First-principles data

Compound  System  Method  Remark  Result
amorphous Zn2SiO4  reaction Si-O + HCl → Si-Cl + H-O of one molecule with one Si-O bond, at one 1.66 Å bond picked for a low transition state and for a low product, with the attacked Si bonded to 4 O, and the leaving O to 1 Si and 2 Zn at angles of 125° and 130° to the bond  PBE0-D3(BJ) on r²SCAN+rVV10 geometries  a learned potential made the glass  calculated zone-centre energy gap of the cell prior to the molecule's arrival 4.85 eV
amorphous HfAl2O5  reaction Al-O + HCl → Al-Cl + H-O of one molecule with one Al-O bond, at one 1.85 Å bond picked as typical, with the attacked Al bonded to 4 O, and the leaving O to 3 Al at angles of 119° and 121° to the bond  r²SCAN+rVV10  a learned potential made the glass  calculated zone-centre energy gap of the cell prior to the molecule's arrival 4.47 eV
non-crystalline Hf2Si2O5N2  reaction Hf-O + NH3 → Hf-NH2 + H-O of one molecule with one Hf-O bond, at one representative 2.33 Å Hf–O bond, attacked Hf coordinated by 5 O and 2 N, leaving O by 1 Si and 2 Hf at 87° and 108° to that bond  PBE0-D3(BJ) on r²SCAN+rVV10 geometries  a learned potential made the glass  calculated zone-centre energy gap of the cell prior to the molecule's arrival 4.96 eV; calculated band gap Eg of the simulation cell (Γ point, pre-reactive complex) 5.19 eV
non-crystalline SrTiO3  reaction Ti-O + HCl → Ti-Cl + H-O of one molecule with one Ti-O bond, single site picked for low TS energy, d(Ti–O) = 1.8 Å, attacked Ti coordination 5 O, leaving O coordination 2 Ti + 1 Sr, angles to the bond at that O = 95°, 143°  PBE0-D3(BJ) on r²SCAN+rVV10 geometries  a learned potential made the glass; the molecule falls apart with no barrier; the attacked bond doesn't fully break  calculated supercell band gap at Γ in the product state 5.52 eV